Calculated properties

formula; symmetry; case; method; remark; result
zircon (ZrSiO4); -; vacancy-fluorine pair (v_O–F_O), charge -2, spin 1/2, about Cs symmetry, nucleus: Si with 4 O at 1.63 to 1.67 Å, 2.8 Å from the atom with the most spin; HSE; the isotropic part lacks core polarization; "Fermi-contact hyperfine coupling a for silicon-29 3.94 MHz; anisotropic HF interaction constant b for ²⁹Si (defined by A∥ = a + 2b) 0.60 MHz"
CoSi2; Fm-3m; gallium substituting for cobalt, element-rich limits at μi = μi(pure element) or where a vacancy formation energy reaches zero, other compounds neglected; PBEsol on r2SCAN geometries; not checked against measurements; "dissolution energy of Ga from bulk Ga (Co-rich) 2.33 eV; dissolution energy of Ga from bulk Ga (Si-rich) 0.60 eV"
ScAl; Pm-3m; free-standing 2.39 nm thick (110) film, 10 atomic layers; r²SCAN; this method missed its lab check on elements' work functions; work function 3.63 eV
outdiffusion of oxygen at the ZrSi2(021) surface with Si termination; -; a, b, c with c < a < b, 4.9 atoms of O per nm² adsorbed (3 per cell), weakest-bound atom's move from its most favourable site 2.58–5.16 Å below the surface to its most favourable site at most 2.58 Å below, the others remaining on the surface; rev-vdW-DF2 + harmonic transition-state theory; not checked against measurements; "log₁₀(k/s⁻¹) at 200 °C 7.4; log₁₀(k/s⁻¹) at 300 °C 8.4; log₁₀(k/s⁻¹) at 400 °C 9.1"
ZB InP; -; phosphorus-cadmium pair (P_In–Cd_In), charge +1, Cs symmetry, local vibrational mode: the highest of 9 found about its light atoms; RPBE at r2SCAN's lattice; further local modes may be missing; vibrational wavenumber in the harmonic approximation using a cell with 64 sites and a single k point 396 cm⁻¹
amorphous mixed oxide of indium, gallium and zinc in the atomic proportions 1:4:1; -; O atom (neighbours Zn at 1.88 Å (which has 4 O), Ga at 1.89 Å (5 O), Zn at 1.99 Å (4 O), Ga at 2.15 Å (5 O)), defect-free, melt-quenched sample 7, broadened by 1 eV, energy scale aligned to the experimental peak of ZnO; r2SCAN with a full core hole; "not checked against measurements; a learned potential made the glass"; "X-ray absorption cross-section σ at O K-edge peak 1 of 3 0.91 Mb; σ_abs at O K-edge peak 2 of 3 1.07 Mb; O K-edge NEXAFS cross section at the 3rd of 3 maxima 0.54 Mb"
Co(0001) (clean surface); -; ordered monolayer of the alkyne C20H38 (R-C≡CH → RCC* + ½ H2, R = octadecyl), areal density 5.44 nm⁻², 2-molecule supercell; rev-vdW-DF2; "not checked against measurements; uncertain by about 0.2 μB"; ΔM_spin of the FM slab upon adsorption -1.7 μB per molecule
bare Rh(111); -; Cl atom (bonded to 3 Rh of the surface) of the adsorbed product of the step WCl5 → WCl4* + Cl*, coverage 1.01 per nm²; r2SCAN+rVV10; the product may have lower forms; "closest Cl–Rh contact distance to the surface 2.43 Å; longest Cl–Rh bond length to the surface 2.44 Å; height z (z = 0 at the top heavy atom of the adsorbate-free surface) 1.9 Å"
beta-Ga2O3; C2/m; molybdenum substituting for gallium, charge 0, spin 3/2, on the Ga site with 6 O at a mean 2.00 Å, about Cs symmetry, nucleus: O with 2 Ga at 1.82 Å and 1 Mo at 2.06 Å, 2.06 Å from the atom with the most spin; r2SCAN on HSE06 geometries; in a test radical the isotropic part was over 25% off the all-electron value; "¹⁷O isotropic hyperfine coupling constant -2.28 MHz; anisotropic part b of the ¹⁷O hyperfine interaction (A∥ = a_iso + 2b) -1.80 MHz"
Al(111) (clean surface); -; ordered monolayer of the sulfonic acid C8H18O3S (R-SO3H → RSO3* + ½ H2, R = octyl), areal density 4.15 nm⁻², 2-molecule supercell; BEEF-vdW on rev-vdW-DF2 geometries; "this kind of calculation missed its lab check; such changes were mostly too negative; a thicker slab binds a little more weakly"; WF shift vs. uncoated substrate -0.75 eV
amorphous In-Ga-Zn oxide (In:Ga:Zn = 10:1:1); -; "In atom (bonded to 6 O; to 7 O without the defect; 2.39 Å from the defect) at an O vacancy (charge +2; the missing O was bonded to 2 In and 1 Ga; nearest metals Ga at 2.1 Å, In at 2.4 Å, In at 2.4 Å, Zn at 2.9 Å and In at 3.5 Å)"; HSE06 on r2SCAN geometries; "such values missed their lab check, which had only other elements; a learned potential made the glass; the sign means little, as η is near 1"; nuclear quadrupole interaction constant C_Q(¹¹⁵In) -219 MHz
Ni(iPr-amd)2 adsorbed on Al-terminated NiAl(100); -; iPr-amd: N,N'-diisopropylacetamidinate; RPBE//rev-vdW-DF2; "the same calculation in rev-vdW-DF2 missed its lab check; an adsorbed state has a lower form, perhaps behind a barrier; some starts fell apart, so it may be short-lived"; "E_ads (negative if bound) 0.80 eV; ΔEf [Ni(s), CH4(g), NH3(g), H2(g) reference] 19.34 eV"
Mg3CdTe4; P-43m; interstitial Ag, an ordered alloy; r2SCAN+rVV10; -; QTAIM charge of the Ag atom with the defect in the +1 charge state 0.00 e
CdS; P63mc; wurtzite structure, in shear on (0001) along [1-100], other stresses relaxed; r²SCAN; -; "true stress in shear at 21% strain 2.47 GPa; true stress in shear at 24.5% strain 2.64 GPa; true stress in shear at 28% strain 2.73 GPa; true stress in shear at 31.5% strain 2.69 GPa; true stress in shear at 35% strain 2.43 GPa"
gas-phase reaction Hf(CH3O)(MeCp)2(CH3) + cyclo[OSiH2OSiH2OSiH2] → Hf(OSiH2OSiH2OSiH2CH3)(CH3O)(MeCp)2; -; "second reactant: a molecular model of a siloxane ring of three Si; surface modeled: silica"; PBE0-D3(BJ)//ωB97X-D3(BJ); "not checked against measurements; part of the path wasn't followed, so the barrier may be higher"; enthalpy barrier at 298 K for the singlet channel relative to the free reactants 83.0 kJ/mol
Si–Si bond cleavage by water in the Si cluster model Si(SiH3)F2-SiH3 in the aqueous phase; -; no-adduct direct mechanism, +1 explicit H2O, neat water; ωB97M-V/C-PCM//B3LYP-D4; this method missed its lab check; "reactant-complex free energy at 25 °C, referenced to the free reactants 16.5 kJ/mol; Gibbs free energy of the TS relative to separated reactants, Si-O formation with Si-Si cleavage and H transfer, at 25 °C 120.3 kJ/mol; ΔG(separated reactants → product complex) at 25 °C -107.4 kJ/mol"
inward diffusion of H at the Mo/Si-terminated tetragonal MoSi2(110) surface; -; the most weakly bound atom of an adsorbed layer of 9.3 H atoms/nm² (5 per cell), with the others left on the surface, from its most stable site on the surface to that up to 2.15 Å deep, no tunneling; RPBE + harmonic transition-state theory on rescaled rev-vdW-DF2 geometries and vibrations; "not checked against measurements; metastable, as a structure with two adatoms bonded lies lower"; "log₁₀(k/s⁻¹) at 200 °C -0.9; log₁₀(k/s⁻¹) at 300 °C 1.6; log₁₀(k/s⁻¹) at 400 °C 3.3"
a-SiOC (9 at.% C, H-free, Si42C10O64 supercell); -; reaction Si-O + CH3OH → Si-OCH3 + H-O of one molecule with one Si-O bond, at one 1.68 Å bond picked for a low product, with the attacked Si bonded to 3 O and 1 C, and the leaving O to 2 Si at an angle of 125° to the bond, at the transition state; r2SCAN+rVV10; the glass is a bond-switching model; "partial charge of the attacked silicon from Bader analysis 3.08 e; Bader charge of the leaving oxygen -1.54 e; net Bader charge on the reacting molecule's O -1.30 e; Bader charge on the transferred H atom 0.66 e"
SiGe (F-43m) with Cd replacing 3.12% of the Ge atoms (7.3×10²⁰ cm⁻³); -; ordered alloy, periodic dopants in charge state q = 0, undoped lattice parameters from r2SCAN, w/o SOC; r²SCAN; not checked against measurements; "VBM shift upon doping, with host-core alignment 0.347 eV; Bloch character retained by the valence band edge 72 %; Cd-projected weight of the valence-band edge 10 %; CBM shift upon doping, with host-core alignment 0.082 eV; conduction-band-edge spectral weight after doping 97 %; Cd-projected weight of the conduction-band edge 1.0 %"
zinc blende GaAs; F-43m; arsenic self-interstitial, spin magnetic moments of 0 and 1 μB in charge states +1 and 0, respectively, metastable in charge state 0; DD-r2SCAN; "one vibration describes it poorly; such values missed their lab check"; "dimensionless Huang–Rhys coupling constant S for the defect relaxing in charge state +1 from its charge 0 geometry 59; ħΩ (charge +1, +1/0 configuration coordinate) 13 meV; ħΩ (charge 0, +1/0 configuration coordinate) 14 meV; free-to-bound emission linewidth at 0 K (hole capture in charge state 0) 0.07 eV"
a Ge vacancy near the interface of GeO2 on Ge(001); -; 0.1 Å into the amorphous GeO2 from interface 2, at a site bonded to 1 Ge + 3 O; HISS; "one site in one model; includes a wider rearrangement of the stack; the carrier is trapped on other atoms nearby; not converged with the cell's size; the same calculation in HSE06 missed its lab check"; disproportionation energy U_eff for 2 D^q → D^(q+1) + D^(q−1), q = +1 -0.50 eV
OH-covered amorphous HfO2 (6.7 nm⁻²) whose OH was then replaced by Br at 3.3 nm⁻²; -; recoil ejection of Hf from the surface, θ = 0° kick along the outward normal to Hf, anchored by 5 Hf-O and 2 Hf-Br bonds, 3.55 Å below the highest atom, 1.19 nm² cell, 0 K; r²SCAN; a learned potential made the glass; "pre-kick mean Hf-O bond length to the surface 2.10 Å; pre-kick mean Hf-Br bond length to the surface 2.96 Å; Bader charge on the kicked Hf atom before the kick 2.56 e; mean partial charge from Bader analysis on the bromine attached to it before momentum transfer -0.66 e; mean partial charge from Bader analysis on the oxygen attached to it before momentum transfer -1.31 e"
Ni(CH2CHCH2)2 adsorbed on Si-terminated NiSi2(111) precovered with 5.2 CH2CHCH2 per nm²; -; 1.15 nm² cell; rev-vdW-DF2; "this method missed its lab check on clean surfaces; the surface itself rearranges; it may split as it lands; the layer has a lower arrangement that the search missed; the search may have missed a lower arrangement of the layer; it binds differently on the clean surface"; weakening of adsorption relative to the clean surface (positive if weaker) 2.31 eV
B diffusion along the coincidence-site-lattice interface between Mo(110) and Ti-terminated TiN(111); -; surface cell ratio 14:13, misorientation 0.8°, ε1 = 0.2% and ε2 = -2.7% in TiN; GGA-PBEsol; "the same calculation in r2SCAN missed its lab check; an idealized interface"; "Q ∥ [-111] (incl. any defect formation) 2.22 eV; Q ∥ [1-12] (incl. any defect formation) 2.22 eV; activation energy difference relative to bulk diffusion, along the easiest direction 0.98 eV; difference between grain-boundary and bulk activation energies plus segregation energy (lowest-barrier direction) -0.89 eV"
a Ga dangling bond (backed by three N) near the interface of SiO2 on the polar faces of GaN; -; 0.7 Å into the GaN from interface 1, the Ga face, (0001), of GaN against SiO2, total charge 0, reaction: among the atoms of Ga-F + H2O, a step that breaks Ga-F, Ga-O and Ga-O and forms Ga-O, Ga-O and Ga-F; RPBE; "one path at one site in one model; not checked against measurements"; ΔE = E_final − E_initial -1.53 eV
cyclohexa-1,3-diene on Mo(110) pre-covered with CH2CHCH2 at 2.7 per nm²; -; 1.12 nm² cell, chd: 1,3-cyclohexadiene; rev-vdW-DF2; -; "q_Bader(ads) -0.99 e; work function change upon adsorption, ΔΦ -0.16 eV; highest-frequency harmonic mode of the adsorbate 3047 cm⁻¹"
the gas-phase ligand exchange ScH2Cl + AlH3 → ScH3 + AlH2Cl; -; -; collision-limit rate theory on CCSD(T)//ωB97X-D3(BJ); "not checked against measurements; no saddle was found, and the real rate may be far lower; the pair may be trapped as a complex"; "upper limit to log₁₀ k at 100 °C (high-pressure limit, k in cm³ molecule⁻¹ s⁻¹) -19.5; upper limit to log₁₀ k at 200 °C (high-pressure limit, k in cm³ molecule⁻¹ s⁻¹) -17.3; upper limit to log₁₀ k at 300 °C (high-pressure limit, k in cm³ molecule⁻¹ s⁻¹) -15.9; upper limit to log₁₀ k at 400 °C (high-pressure limit, k in cm³ molecule⁻¹ s⁻¹) -14.9"
N diffusion along the Σ5 (210)[001] symmetric tilt grain boundary in fcc Ir; -; -; r²SCAN; this method missed its lab check; "migration activation energy Em of the N interstitial along [001] 0.68 eV; migration activation energy Em of the N interstitial along [1-20] 1.26 eV"
CdS:Al (wurtzite, P63mc) with Al_Cd on 6.25% of the Cd sublattice, 1.2×10²¹ cm⁻³; -; r2SCAN+rVV10-optimized lattice of the undoped material, ordered uncharged dopants; r²SCAN; not checked against measurements; difference in Fermi level depth in the conduction band (with SOC minus without, undoped host, rigid bands, equal electron count) -0.002 eV
GaF3(01-12) at its fivefold site; -; reaction Ga* + 3 F* + 3 HBr(g) → Ga vacancy + GaBr3(g) + 3 HF(g) at a top Ga atom (originally bonded to 5 F), 2.01 nm^2 surface supercell; HSE06-D3(BJ)//r2SCAN+rVV10; r2SCAN+rVV10 missed its lab check on which materials etch; energy change of the overall reaction per etched atom 2.42 eV
wurtzite Al0.75Sc0.25N alloyed with Zn and Zr at 8.33% and 8.33% of the cation sites, respectively; -; zero stress, one Al28Sc12Zr4Zn4N48 SQS supercell, coherent switching path through the planar layered-hexagonal structure; r²SCAN; "the same calculation in r2SCAN+rVV10 missed its lab check; real films switch at far lower fields"; "Ec (intrinsic, max. path slope, forward) 12.8 MV/cm; intrinsic coercive field from the maximum slope of the switching path, backward 12.2 MV/cm"
amorphous SiO2 bearing 4.1 fluorine atoms per square nanometer; -; N atom (bonded to 2 C and Hf, and to Si of the surface) of intact adsorbed Hf(NEt2)4, θ = 0.69 nm⁻²; r2SCAN+rVV10; "one small patch, and a learned potential made the glass; the surface is metastable, as it has a lower form"; "length of the shortest nitrogen–carbon bond 1.49 Å; maximum bond distance r_max(N–C) 1.51 Å; internuclear distance of the nitrogen-hafnium bond 2.31 Å; nitrogen–silicon bond distance to the surface 1.90 Å; height z (z = 0 at the top heavy atom of the adsorbate-free surface) 0.6 Å"